Calculated properties

Within HSE, LiCuRuBr<sub>6</sub> (R3) is found to have a net spin moment of 0.22 Bohr magnetons per atom. Within GGA-PBEsol, a gold-on-palladium substitution in BaPd<sub>2</sub>Al<sub>3</sub> (Cmcm) (on 1 of 8 sublattice sites) is found to have a substitutional energy of 0.50 eV. Within HSE, Ga<sub>4</sub>N<sub>2</sub>PAs(0 1 0) surface (Cm) (8.8 Å thick) (remark: doubtful: it includes the strain energy of another functional's geometry) is found to have a surface energy σ of 0.09 J/m2. Within HSE, RhAsP(0 0 1) surface (P2<sub>1</sub>/c) (8.2 Å thick) is found to have a calculated bandgap energy of 0.00 eV. Within HSEsol, Sc<sub>8</sub>RuCu<sub>2</sub> (C2/m) is found to have a calculated bandgap energy of 0.00 eV. Mg<sub>5</sub>Y(1 0 1) surface (P4/mmm) (10.0 Å thick) was studied in HISS (remark: doubtful: it includes the strain energy of another functional's geometry), where its surface energy σ equals 0.92 J/m2. Within WC, a sheet of CdPSe2S is found to have an electron affinity (EA) of 4.29 eV. La<sub>2</sub>Ni<sub>3</sub>Si<sub>2</sub>(1 1 0) surface (C2/m) (10.4 Å thick) was studied in GGA-PBEsol, where its surface energy σ equals 1.50 J/m2.